Q: What does DFT (r2SCAN) give for an O atom (bonded to 1 In, 1 Ga and 1 Zn; to 1 In, 2 Ga and 1 Zn without the defect; 2.38 Å from the defect) at an O vacancy (charge +2; the missing O was bonded to 1 In, 1 Ga and 2 Zn; nearest metals Zn at 1.6 Å, In at 2.3 Å, Zn at 2.3 Å, Ga at 2.7 Å and In at 3.4 Å) in amorphous InGaZnO4 (cooled at 270 K/ps) (remark: such values missed their lab check; a learned potential made the glass)?
A: The quadrupole coupling C_Q of ¹⁷O is 4.93 MHz and the field-gradient asymmetry η is 0.18.